DFT results

m-HfO2, Mo in an interstitial position (Mo_i), charge -1, spin 1/2, about C1 symmetry, nucleus: Mo with 5 O at 2.12 to 2.36 Å and 3 Hf at 2.53 to 2.82 Å, part of the defect and with the most spin by DD-PBE0 on HSE06 geometries (remark: not checked against measurements) => ⁹⁵Mo quadrupolar coupling constant C_Q 4.60 MHz